Formula & Case & Method & Spin magnetic moment within the atom-centered spheres of the NH at 5.43 fs into the trajectory [Bohr magnetons] & Spin magnetic moment within the atom-centered spheres of the NH at 11.43 fs into the trajectory [Bohr magnetons] & Spin magnetic moment within the atom-centered spheres of the NH at 20.79 fs into the trajectory [Bohr magnetons] & Spin magnetic moment within the atom-centered spheres of the NH at 32.24 fs into the trajectory [Bohr magnetons] & Spin magnetic moment within the atom-centered spheres of the NH at 42.5 fs into the trajectory [Bohr magnetons] & Spin magnetic moment within the atom-centered spheres of the NH at 53.44 fs into the trajectory [Bohr magnetons] \\
\hline
β-Si3N4(0001) with 6.0 F and 6.0 NH per nm² & recoil ejection of NH from the surface, kick 25° from the outward normal at a random open azimuth to the group NH as a whole, which has 2 N-Si bonds to the surface and whose N lies 1.32 Å below the highest atom, 1.50 nm² cell at 0 K, one trajectory after a recoil of 11.47 eV & r2SCAN molecular dynamics & 0.00 & 0.41 & 0.09 & 1.18 & 1.25 & 1.26 \\